Within PBEsol, a neutral Au vacancy in Na4MgAu in I422 (24-atom cell) is found to have a maximum atomic displacement in the host lattice of 0.096 Å.
Within PBE, a neutral Fe_Sb center in iron antimonide (FeSb3) in Im-3 (32-atom cell) is found to have a maximum atomic displacement in the host lattice of 0.350 Å.
Within r²SCAN, a neutral Vac_Sn center in SnGeSeTe in R3m (28-atom cell) is found to have a maximum atomic displacement in the host lattice of 0.223 Å.
A neutral Bi interstitial in Ge2BiSbTe5 in P1 (36-atom cell) was studied in PBEsol, where its maximum atomic displacement in the host lattice equals 0.412 Å.
A neutral N_i center in ordered Hf0.5Ti0.5N in P4/mmm (32-atom cell) was studied in r²SCAN, where its maximum atomic displacement in the host lattice equals 0.676 Å.
A neutral As_i center in In3NAs2 in P3m1 (24-atom cell) was studied in PBEsol, where its maximum atomic displacement in the host lattice equals 1.208 Å.
A neutral H_i center in GaIn3Se3S in P3m1 (32-atom cell) was studied in PBE+D3(BJ), where its maximum atomic displacement in the host lattice equals 0.667 Å.
Within PBEsol, a neutral Ga interstitial in InGaO3 in R-3 (40-atom cell) is found to have a maximum atomic displacement in the host lattice of 1.401 Å.
Within PBEsol, a neutral N_i center in tantalum niobium nitride (TaNb2N3) in P-6m2 (24-atom cell) is found to have a maximum atomic displacement in the host lattice of 0.669 Å.
Within PBEsol, a neutral H_i center in ordered In0.5Ga0.5Sb in P3m1 (36-atom cell) is found to have a maximum atomic displacement in the host lattice of 0.544 Å.
Within LDA, a neutral As_i center in ordered Ga0.8Al0.2As in Cm (30-atom cell) is found to have a maximum atomic displacement in the host lattice of 1.260 Å.
A neutral H interstitial in RhPt in R-3m (32-atom cell) was studied in PBEsol, where its maximum atomic displacement in the host lattice equals 0.062 Å.